Simulation summary

## Sr3P2H4 (C2/m, no. 12)
r2SCAN+rVV10 results
density: 3.14 g/cm³
cohesive energy: 3.29 eV/atom

## BeGe20Si10N40 (Pm)
DD-r2SCANH with spin-orbit coupling results
calculated band gap: 5.02 eV

## Mg47Zn6OsN36 (magnesium zinc osmium nitride) (P-6, no. 174)
r2SCAN results
net magnetic moment: 0.00 μB/atom

## FeCoSi2 (iron cobalt silicide) (P21, no. 4), (010) face, slab: large
RPBE results
adsorption energy of H by RPBE: -0.20 eV
adsorption energy of Cl by RPBE: -0.99 eV
adsorption energy of H less that of Cl by RPBE: 0.79 eV

## RuIrSb2Te2 (P21/c, no. 14), (100) face, slab: large
RPBE results
adsorption energy of OOH by RPBE: 3.71 eV
adsorption energy of OH less that of OOH by RPBE: -2.96 eV

## Al15CrN16 (P3m1)
r2SCAN results
net magnetic moment: 0.00 μB/atom

## lanthanum disilicate (C2/m, no. 12)
r2SCAN results
density: 4.58 g/cm³
energy above competing phases: 62 meV/atom
cohesive energy: 6.80 eV/atom
expt.: La2Si2O7 (monoclinic, P21/c): density 4.85 g/cm³

## Fe5Rh2Pd3 intermetallic (C2/m, no. 12)
r2SCAN results
volume: 13.6 Å³/atom

## VCoB3 (vanadium cobalt boride) (Cmcm, no. 63)
r2SCAN results
density: 6.14 g/cm³
energy above competing phases: -4 meV/atom
cohesive energy: 6.19 eV/atom
states at Fermi level: 0.34 per eV per atom

## Cu2MgSiTe4 (I-42m)
r2SCAN+rVV10 results
shear modulus: 22 GPa
Young's modulus: 59 GPa

## Nd2GeO5 (P21/c, no. 14)
r2SCAN results
volume: 14.5 Å³/atom

## La2SbN (P21/m, no. 11)
r2SCAN results
bulk modulus: 62 GPa

## Au3Ti10N9 (gold titanium nitride) (P4mm, no. 99)
r2SCAN results
formation energy: -1.59 eV/atom

## CsIr(SO4)2 (C2/m)
HSE06 results
formation energy: -1.37 eV/atom

## BaSc2Se4 (barium scandium selenide) (Cmcm, no. 63)
r2SCAN results
net magnetic moment: 0.00 μB/atom

## SrTiSiO5 (P21/c), (001) surface
r2SCAN results
surface energy: 0.58 J/m2